Calculations on ordered Ga<sub>0.5</sub>Al<sub>1.5</sub>O<sub>3</sub> (#146) (+1.2% isotropic strain within the (0001) plane) with PBE yield a hole mass (harmonic mean over directions) of 1.884 m_e, an energy relative to the unstrained cell of 3.879 meV/atom and a mean in-plane stress, positive in tension of 5.971 GPa. Calculations on a sheet of W2S3Se (+1.5% uniaxial strain along a shortest lattice vector) with LDA yield a hole mass (harmonic mean over directions) of 0.420 m_e, an energy relative to the unstrained cell of 2.673 meV/atom and a uniaxial stress, positive in tension of 2.086 N/m. Calculations on KMoS<sub>2</sub> (#2) (uniaxially strained by +1% along [100]) with PBEsol (remark: doubtful) yield a hole mass (harmonic mean over directions) of 2.118 m_e. Calculations on Hg<sub>2</sub>Zn<sub>2</sub>S<sub>3</sub>Se (#156) with PBEsol (remark: doubtful: the gap is so narrow that the bands may be inverted) yield a hole mass (harmonic mean over directions) of 0.113 m_e.